| Formula | Symmetry | System | Functional | Remark | Result |
|---|---|---|---|---|---|
| monoclinic ZrO₂ | - | (Ti_Zr + V_O) complex, charge -1, spin 1/2, on the O site with 3 Zr at a mean 2.09 Å, about C1 symmetry, nucleus: O with 3 Zr at 2.12 to 2.26 Å and 1 Ti at 2.18 Å, 2.18 Å from the atom with the most spin | DD-PBE0 on HSE06 geometries | - | isotropic ¹⁷O hyperfine constant A_iso 2.63 MHz; ¹⁷O anisotropic hfi parameter (A∥ − a)/2 1.98 MHz; spin density integrated over the atom's Voronoi cell 0.017 electrons |
| alpha-Al2O3 | R-3c | F on O's site next to N on O's site, charge -1, spin 1/2, about C1 symmetry, nucleus: O with 4 Al at 1.82 to 2.11 Å, 2.11 Å from the atom with the most spin | r2SCAN on HSE06 geometries | this charge is never the stable one; in a test radical the isotropic part was over 25% off the all-electron value | isotropic ¹⁷O hyperfine constant A_iso -89.4 MHz; ¹⁷O anisotropic hfi parameter (A∥ − a)/2 -5.03 MHz |
| hafnium oxide HfO₂ | Pca2₁, #29 | (Si_Hf + Zr_Hf) complex, charge -1, spin 1/2, about C1 symmetry, nucleus: O with 1 Zr at 2.08 Å and 2 Hf at 2.08 to 2.19 Å, 2.56 Å from the atom with the most spin | HSE06 | the electron may be partly the host's own | isotropic ¹⁷O hyperfine constant A_iso -25.0 MHz; ¹⁷O anisotropic hfi parameter (A∥ − a)/2 -3.45 MHz; e²qQ/h for ¹⁷O 1.48 MHz; η_Q 0.81; spin density integrated over the atom's Voronoi cell 0.035 electrons; local s-channel spin population (PAW-sphere projection) 0.003 electrons |